DFT results

CuPdCo2O4 (P2/m); GGA-PBEsol; density of states within about 0.2 eV of the Fermi level: 0.284 states/eV per atom
SnAg2BaSe2Te2 (Fmm2); HSE; density: 5.829 g/cm³; mean distance to the nearest neighbour: 2.766 Å; lattice constant a: 10.41 Å; lattice constant b: 10.96 Å; lattice constant c: 8.831 Å; mean distance from the Sn site to its 4 nearest neighbours: 2.634 Å
Au2Cu4Sn3 (C2/m); OFR2; density of states within about 0.2 eV of the Fermi level: 0.298 states/eV per atom
MoLaN3 (Ama2); BEEF-vdW; onset of strong absorption (10 per μm): 2.010 eV; reflectance at 589 nm: 33.18 %; refractive index at 589 nm: 3.588; extinction coefficient at 589 nm: 0.656; refractive index at 193 nm: 2.026; extinction coefficient at 193 nm: 1.848
Hf2PbSrO6 (Imm2), (100) plane strained biaxially by +1.5%; GGA-PBEsol; volume: 13.8 Å³/atom
PtIrSi2 (Pmc2_1); HISS; theoretical band gap: 0.00 eV
BaSrLaRuO6 (F-43m); DFT-LDA (remark: not the ground state); largest spin moment on one atom: 1.236 μB
SnBr2I2 (C2/c), under an applied pressure of 2 GPa; r2SCAN+D3(BJ); longest distance from Sn to its first shell of neighbours: 2.655 Å; change in volume: -14.89 %